When the reaction CH3OH* → CH3O* + H* on Mo(110) precovered with 1.1 PhMe per nm² (1.75 nm² cell) is calculated with rev-vdW-DF2 (remark: this method missed its lab check on clean surfaces' barriers; the clean surface's cell may differ in width), the energy of the transition state less that on the clean surface, both relative to the gas is 0.08 eV. When a freestanding 0.83 nm thick membrane with (110) surface orientation, made of intermetallic PtAl2 in Fm-3m (4-layer slab at 300 K, current in the [001] direction) is calculated with RPBE on rescaled r²SCAN geometries (remark: not checked against measurements), the ballistic conductance per width is 6.68 G₀/nm, the ballistic conductance per cross-sectional area is 0.613 ×10¹⁵ S/m², the ratio to the bulk's ballistic conductance per area is 0.682 and the ratio to the bulk's conductivity (at the same constant relaxation time) is 0.472.